Simulation summary

InGaZnO4 (amorphous, low density, 5.53 g/cm³), O atom (bonded to 1 In and 2 Ga at 1.85 to 2.13 Å), undefected host, quenched structure no. 5 by r2SCAN with semicore states (remark: such values missed their lab check; a learned potential made the glass) → nuclear quadrupole coupling constant C_Q of ¹⁷O 3.50 MHz
a-In–Ga–Zn–O with cation ratio In:Ga:Zn = 4:2:3, O atom (bonded to 2 In and 1 Zn; 3.25 Å from the defect) at interstitial H (charge -1; as a hydroxyl; nearest metals Zn at 2.4 Å, Zn at 2.4 Å, Ga at 2.5 Å, Zn at 2.6 Å and Ga at 2.8 Å) by DFT-r2SCAN (remark: such values missed their lab check; a learned potential made the glass; it may ionize in a larger cell; metals trap two of the electrons, and in HSE06 such forms are almost never as stable as charge +1) → nuclear quadrupole coupling constant C_Q of ¹⁷O 4.03 MHz, quadrupolar asymmetry 0.69
a-In–Ga–Zn–O with cation ratio In:Ga:Zn = 2:1:2, O atom (of a hydroxyl; neighbours In at 2.21 Å (which has 5 O), In at 2.25 Å (6 O); H at 0.968 Å; 0.97 Å from the defect) at interstitial H (charge -1; as a hydroxyl; nearest metals In at 2.6 Å, In at 2.6 Å, Zn at 2.7 Å, Zn at 2.8 Å and Zn at 3.0 Å) by LAK on r2SCAN geometries (remark: such values missed their lab check; a learned potential made the glass; it may ionize in a larger cell; metals trap two of the electrons, and in HSE06 such forms are almost never as stable as charge +1; includes a lasting rearrangement of the glass) → nuclear quadrupole coupling constant C_Q of ¹⁷O -7.08 MHz, quadrupolar asymmetry 0.09
amorphous Ga-Zn mixed oxide with a molar Ga-to-Zn ratio of 1:1, O atom (bonded to 3 Ga; to 4 Ga without the defect; 3.29 Å from the defect) at an O vacancy (charge +2; the missing O was bonded to 1 Ga and 2 Zn; nearest metals Ga at 1.8 Å, Zn at 2.1 Å, Zn at 2.2 Å, Ga at 3.2 Å and Zn at 3.5 Å) by HSE06 on r2SCAN geometries (remark: such values missed their lab check; a learned potential made the glass) → nuclear quadrupole coupling constant C_Q of ¹⁷O 4.69 MHz
a-In–Ga–Zn–O with cation ratio In:Ga:Zn = 1:3:6, O atom (bonded to 1 In, 1 Ga and 2 Zn at 1.83 to 2.47 Å), undefected host, quenched structure no. 1 by DFT-r2SCAN (remark: such values missed their lab check; a learned potential made the glass) → nuclear quadrupole coupling constant C_Q of ¹⁷O 2.92 MHz, quadrupolar asymmetry 0.59
amorphous In-Zn mixed oxide with a molar In-to-Zn ratio of 2:1, O atom (bonded to 3 In at 2.12 to 2.23 Å), undefected host, quenched structure no. 1 by LAK on r2SCAN geometries (remark: such values missed their lab check; a learned potential made the glass) → nuclear quadrupole coupling constant C_Q of ¹⁷O 3.62 MHz
amorphous In-Ga-Zn oxide (In:Ga:Zn = 3:1:1), O atom (bonded to 3 In and 1 Zn; 2.89 Å from the defect) at an O vacancy holding two H (charge +2; as one H on metal and a hydroxyl; the missing O was bonded to 3 In and 1 Ga; nearest metals Ga at 1.7 Å, In at 2.3 Å, In at 2.6 Å, In at 2.9 Å and In at 3.3 Å) by LAK on r2SCAN geometries (remark: such values missed their lab check; a learned potential made the glass) → nuclear quadrupole coupling constant C_Q of ¹⁷O 2.01 MHz
amorphous In-Ga mixed oxide with a molar In-to-Ga ratio of 1:1, O atom (bonded to 1 In and 2 Ga at 1.83 to 2.10 Å), undefected host, quenched structure no. 1 by LAK on r2SCAN geometries (remark: such values missed their lab check; a learned potential made the glass) → nuclear quadrupole coupling constant C_Q of ¹⁷O 3.17 MHz
a-In–Ga–Zn–O with cation ratio In:Ga:Zn = 1:1:2, O atom (bonded to 1 In, 1 Ga and 1 Zn; 2.97 Å from the defect) at an O vacancy holding one H (charge +1; as H on metal; the missing O was bonded to 1 In, 1 Ga and 2 Zn; nearest metals Zn at 1.9 Å, Zn at 1.9 Å, In at 2.3 Å, Ga at 2.9 Å and Ga at 3.6 Å) by LAK on r2SCAN geometries (remark: such values missed their lab check; a learned potential made the glass) → nuclear quadrupole coupling constant C_Q of ¹⁷O 3.72 MHz
amorphous Ga-Zn mixed oxide with a molar Ga-to-Zn ratio of 1:2, O atom (bonded to 1 Ga and 3 Zn; 3.72 Å from the defect) at interstitial H (charge +1; as a hydroxyl; nearest metals Zn at 2.5 Å, Zn at 2.5 Å, Zn at 2.7 Å, Zn at 2.9 Å and Zn at 3.2 Å) by LAK on r2SCAN geometries (remark: such values missed their lab check; a learned potential made the glass; includes a lasting rearrangement of the glass) → nuclear quadrupole coupling constant C_Q of ¹⁷O 2.93 MHz
non-crystalline Ga2O3, O atom (bonded to 3 Ga at 1.84 to 1.94 Å), undefected host, quenched structure no. 2 by r2SCAN with semicore states (remark: such values missed their lab check; a learned potential made the glass) → nuclear quadrupole coupling constant C_Q of ¹⁷O 5.35 MHz
a-In–Ga–Zn–O with cation ratio In:Ga:Zn = 1:2:1, O atom (bonded to 2 Ga and 2 Zn; to 2 Ga and 1 Zn without the defect; 2.35 Å from the defect) at an O vacancy holding one H (charge -1; as H on metal; the missing O was bonded to 3 Ga; nearest metals Ga at 1.4 Å, Zn at 2.0 Å, Ga at 2.3 Å, Zn at 3.0 Å and Ga at 3.2 Å) by DFT-r2SCAN (remark: such values missed their lab check; a learned potential made the glass; metals trap two of the electrons, and in HSE06 such forms are almost never as stable as charge +1) → nuclear quadrupole coupling constant C_Q of ¹⁷O -3.85 MHz, quadrupolar asymmetry 0.65
amorphous In-Zn mixed oxide with a molar In-to-Zn ratio of 1:1, O atom (of a hydroxyl; neighbours Zn at 1.96 Å (which has 4 O), Zn at 2.03 Å (5 O), Zn at 2.07 Å (5 O); H at 1.017 Å; 1.02 Å from the defect) at interstitial H (charge +1; as a hydroxyl; nearest metals Zn at 2.2 Å, Zn at 2.4 Å, Zn at 2.5 Å, In at 2.6 Å and In at 2.7 Å) by DFT-r2SCAN (remark: such values missed their lab check; a learned potential made the glass; includes a lasting rearrangement of the glass) → nuclear quadrupole coupling constant C_Q of ¹⁷O -2.71 MHz, quadrupolar asymmetry 0.65
a-In–Ga–Zn–O with cation ratio In:Ga:Zn = 2:3:1, O atom (bonded to 1 In, 2 Ga and 1 Zn at 1.83 to 2.37 Å), undefected host, quenched structure no. 1 by HSE06 on r2SCAN geometries (remark: such values missed their lab check; a learned potential made the glass) → nuclear quadrupole coupling constant C_Q of ¹⁷O 4.36 MHz
a-In–Ga–Zn–O with cation ratio In:Ga:Zn = 2:1:1, O atom (bonded to 1 In and 2 Ga; 3.28 Å from the defect) at an O vacancy holding one H (charge +1; as H on metal; the missing O was bonded to 2 Ga and 1 Zn; nearest metals Ga at 1.9 Å, Zn at 1.9 Å, Ga at 2.4 Å, Ga at 2.4 Å and Ga at 3.4 Å) by DFT-r2SCAN (remark: such values missed their lab check; a learned potential made the glass) → nuclear quadrupole coupling constant C_Q of ¹⁷O 3.96 MHz, quadrupolar asymmetry 0.66
amorphous In2O3, O atom (bonded to 4 In at 2.15 to 2.41 Å), defect-free, quenched sample 2 by HSE06 on r2SCAN geometries (remark: such values missed their lab check; a learned potential made the glass) → nuclear quadrupole coupling constant C_Q of ¹⁷O -1.94 MHz
amorphous In-Ga-Zn oxide (In:Ga:Zn = 1:3:2), O atom (bonded to 1 In, 1 Ga and 1 Zn at 1.83 to 2.15 Å), defect-free, quenched sample 5 by LAK on r2SCAN geometries (remark: such values missed their lab check; a learned potential made the glass) → nuclear quadrupole coupling constant C_Q of ¹⁷O 4.90 MHz
amorphous In-Ga mixed oxide with a molar In-to-Ga ratio of 3:1, O atom (bonded to 4 In; 3.79 Å from the defect) at an O vacancy holding one H (charge +1; as H on metal; the missing O was bonded to 3 In and 1 Ga; nearest metals In at 2.1 Å, In at 2.4 Å, In at 2.5 Å, Ga at 3.2 Å and Ga at 3.4 Å) by HSE06 on r2SCAN geometries (remark: such values missed their lab check; a learned potential made the glass; includes a lasting rearrangement of the glass) → nuclear quadrupole coupling constant C_Q of ¹⁷O -2.72 MHz
a-In–Ga–Zn–O with cation ratio In:Ga:Zn = 2:2:1, O atom (bonded to 1 In and 2 Ga at 1.88 to 2.14 Å), undefected host, quenched structure no. 6 by HSE06 on r2SCAN geometries (remark: such values missed their lab check; a learned potential made the glass) → nuclear quadrupole coupling constant C_Q of ¹⁷O 6.46 MHz
amorphous In-Zn mixed oxide with a molar In-to-Zn ratio of 5:1, O atom (neighbours In at 2.17 Å (which has 6 O), In at 2.19 Å (5 O), In at 2.25 Å (5 O), In at 2.41 Å (6 O); 1.79 Å from the defect) at an O vacancy (charge +2; the missing O was bonded to 4 In; nearest metals In at 2.1 Å, In at 2.2 Å, In at 2.3 Å, In at 2.3 Å and In at 3.4 Å) by DFT-r2SCAN (remark: such values missed their lab check; a learned potential made the glass; includes a lasting rearrangement of the glass) → nuclear quadrupole coupling constant C_Q of ¹⁷O -3.30 MHz, quadrupolar asymmetry 0.67
amorphous In-Ga-Zn oxide (In:Ga:Zn = 5:1:3), O atom (bonded to 4 In; to 3 In without the defect; 3.93 Å from the defect) at an O vacancy holding one H (charge +1; as H on metal; the missing O was bonded to 3 In and 1 Zn; nearest metals In at 2.0 Å, In at 2.2 Å, Zn at 2.2 Å, In at 2.7 Å and In at 3.5 Å) by LAK on r2SCAN geometries (remark: such values missed their lab check; a learned potential made the glass) → nuclear quadrupole coupling constant C_Q of ¹⁷O 3.28 MHz
a-In–Ga–Zn–O with cation ratio In:Ga:Zn = 3:1:2, O atom (neighbours Ga at 1.89 Å (which has 4 O), Zn at 2.00 Å (3 O), In at 2.20 Å (6 O), In at 2.41 Å (6 O); 2.61 Å from the defect) at an O vacancy holding one H (charge +1; as H on metal; the missing O was bonded to 3 In and 1 Zn; nearest metals Zn at 1.7 Å, In at 2.2 Å, In at 2.5 Å, In at 2.6 Å and In at 3.4 Å) by HSE06 on r2SCAN geometries (remark: such values missed their lab check; a learned potential made the glass; includes a lasting rearrangement of the glass) → nuclear quadrupole coupling constant C_Q of ¹⁷O 3.17 MHz, quadrupolar asymmetry 0.30
amorphous Ga-Zn mixed oxide with a molar Ga-to-Zn ratio of 5:1, O atom (bonded to 3 Ga; 3.94 Å from the defect) at interstitial H (charge +1; as a hydroxyl; nearest metals Zn at 2.4 Å, Ga at 2.6 Å, Ga at 2.6 Å, Zn at 2.8 Å and Zn at 2.8 Å) by DFT-r2SCAN (remark: such values missed their lab check; a learned potential made the glass) → nuclear quadrupole coupling constant C_Q of ¹⁷O 6.19 MHz, quadrupolar asymmetry 0.39
a-In–Ga–Zn–O with cation ratio In:Ga:Zn = 3:2:1, O atom (bonded to 2 In, 1 Ga and 1 Zn; 3.71 Å from the defect) at an O vacancy (charge 0; the missing O was bonded to 3 In and 1 Ga; nearest metals Ga at 1.4 Å, In at 1.8 Å, In at 2.3 Å, In at 2.9 Å and Ga at 3.7 Å) by HSE06 on r2SCAN geometries (remark: such values missed their lab check; a learned potential made the glass; the structure isn't a minimum in HSE06) → nuclear quadrupole coupling constant C_Q of ¹⁷O -2.57 MHz